compound & method & remark & result \\
\hline
an interstitial O2 molecule in amorphous In-Ga-Zn oxide (In:Ga:Zn = 1:3:2) & hybrid DFT (HSE06) & a learned potential made the glass; not checked against measurements, and a related check on crystals missed & standard deviation of the transition level ε(0/-2) over void-adjacent sites 0.26 eV; standard deviation of the transition level ε(0/-1) over void-adjacent sites 0.38 eV; standard deviation of the transition level ε(-1/-2) over void-adjacent sites 0.29 eV \\
interstitial O2 molecule in amorphous In-Ga-Zn oxide (In:Ga:Zn = 2:1:3) & DFT (r2SCAN) & a learned potential made the glass; not checked against measurements, and a related check on crystals missed & standard deviation of the transition level ε(0/-2) over void-adjacent sites 0.25 eV; standard deviation of the transition level ε(0/-1) over void-adjacent sites 0.30 eV; standard deviation of the transition level ε(-1/-2) over void-adjacent sites 0.33 eV \\
interstitial O2 molecule in amorphous In-Ga-Zn oxide (In:Ga:Zn = 1:2:1) & hybrid DFT (HSE06) & a learned potential made the glass; not checked against measurements, and a related check on crystals missed & standard deviation of the transition level ε(0/-2) over void-adjacent sites 0.19 eV; standard deviation of the transition level ε(0/-1) over void-adjacent sites 0.28 eV; standard deviation of the transition level ε(-1/-2) over void-adjacent sites 0.25 eV \\
interstitial O2 molecule in amorphous In-Ga-Zn oxide (In:Ga:Zn = 10:1:1) & hybrid DFT (HSE06) & a learned potential made the glass; not checked against measurements, and a related check on crystals missed & standard deviation of the transition level ε(0/-2) over void-adjacent sites 0.18 eV; standard deviation of the transition level ε(0/-1) over void-adjacent sites 0.18 eV; standard deviation of the transition level ε(-1/-2) over void-adjacent sites 0.33 eV \\
interstitial O2 molecule in amorphous In-Ga-Zn oxide (In:Ga:Zn = 3:2:1) & hybrid DFT (HSE06) & a learned potential made the glass; not checked against measurements, and a related check on crystals missed & standard deviation of the transition level ε(0/-2) over void-adjacent sites 0.24 eV; standard deviation of the transition level ε(0/-1) over void-adjacent sites 0.40 eV; standard deviation of the transition level ε(-1/-2) over void-adjacent sites 0.22 eV \\
interstitial molecular O2 in amorphous InGaZnO4 quenched at 270 K/ps & hybrid DFT (HSE06) & a learned potential made the glass; not checked against measurements, and a related check on crystals missed & standard deviation of the transition level ε(0/-2) over void-adjacent sites 0.20 eV; standard deviation of the transition level ε(0/-1) over void-adjacent sites 0.28 eV; standard deviation of the transition level ε(-1/-2) over void-adjacent sites 0.28 eV \\
interstitial O2 in amorphous In-Zn-O (In:Zn = 5:1) & HSE06 (relaxed in HSE06) & a learned potential made the glass; not checked against measurements, and a related check on crystals missed & standard deviation of the transition level ε(0/-2) over void-adjacent sites 0.18 eV; standard deviation of the transition level ε(0/-1) over void-adjacent sites 0.26 eV; standard deviation of the transition level ε(-1/-2) over void-adjacent sites 0.27 eV \\
an interstitial O2 molecule in amorphous In-Ga-Zn oxide (In:Ga:Zn = 1:3:6) & DFT (r2SCAN) & a learned potential made the glass; not checked against measurements, and a related check on crystals missed & standard deviation of the transition level ε(0/-2) over void-adjacent sites 0.27 eV; standard deviation of the transition level ε(0/-1) over void-adjacent sites 0.27 eV; standard deviation of the transition level ε(-1/-2) over void-adjacent sites 0.37 eV \\
an interstitial O2 molecule in amorphous In-Ga-Zn oxide (In:Ga:Zn = 5:1:3) & HSE06 (relaxed in HSE06) & a learned potential made the glass; not checked against measurements, and a related check on crystals missed; the sites that gave a value needn't be typical & standard deviation of the transition level ε(0/-2) over void-adjacent sites 0.33 eV \\